Calculated properties

optB86b-vdW run on rhombohedral PbBi2O4 [#166] finished: theoretical smallest direct bandgap minus fundamental bandgap of an isolated layer = 0.12 eV, IP of the freestanding monolayer = 4.41 eV, vacuum level offset ΔE_vac between the two sides of an isolated layer = 0.00 eV, theoretical ΔEg (free-standing 1L − bulk) = 0.41 eV, total magnetic moment per area of an isolated single layer = 0 μB per nm²
rev-vdW-DF2 run on rhombohedral SrSn2As2 [#166] finished: theoretical smallest direct bandgap minus fundamental bandgap of an isolated layer = 0.00 eV, IP of the freestanding monolayer = 4.57 eV, vacuum level offset ΔE_vac between the two sides of an isolated layer = 0.00 eV, theoretical ΔEg (free-standing 1L − bulk) = 0.99 eV, total magnetic moment per area of an isolated single layer = 0 μB per nm²
r²SCAN+rVV10 run on triclinic Sr2Pb6La4V5S22 [#2], orbitals: La Pb S Sr V finished: theoretical smallest direct bandgap minus fundamental bandgap of an isolated layer = 0.04 eV, IP of the freestanding monolayer = 4.59 eV, vacuum level offset ΔE_vac between the two sides of an isolated layer = 0.00 eV, theoretical ΔEg (free-standing 1L − bulk) = 0.00 eV, total magnetic moment per area of an isolated single layer = 0 μB per nm²
optB86b-vdW run on monoclinic Ga3Te2S [#8] finished: theoretical smallest direct bandgap minus fundamental bandgap of an isolated layer = 0.17 eV, IP of the freestanding monolayer = 5.71 eV, vacuum level offset ΔE_vac between the two sides of an isolated layer = 0.00 eV, theoretical ΔEg (free-standing 1L − bulk) = 1.16 eV, total magnetic moment per area of an isolated single layer = 0 μB per nm²
r²SCAN+D4 run on BiSbSe2S [P-6m2], orbitals: Bi S Sb Se finished: theoretical smallest direct bandgap minus fundamental bandgap of an isolated layer = 0.27 eV, IP of the freestanding monolayer = 5.88 eV, vacuum level offset ΔE_vac between the two sides of an isolated layer = 0.12 eV, theoretical ΔEg (free-standing 1L − bulk) = 0.28 eV, total magnetic moment per area of an isolated single layer = 0 μB per nm²